Formula & Case & Method & Remark & ⁹¹Zr dipolar hyperfine term T (A∥ = a$_{iso}$ + 2T) [MHz] \\
\hline
m-zirconium dioxide & complex formed by F in an interstitial position and N on the O site, charge -1, spin 1/2, on the O site with 3 Zr at a mean 2.09 Å, about C1 symmetry, nucleus: Zr with 6 O at 2.08 to 2.32 Å, 1 N at 2.12 Å and 1 F at 2.28 Å, 2.12 Å from the atom with the most spin & PBEsol on HSE06 geometries & this charge is never the stable one; the isotropic part lacks core polarization & -2.81 \\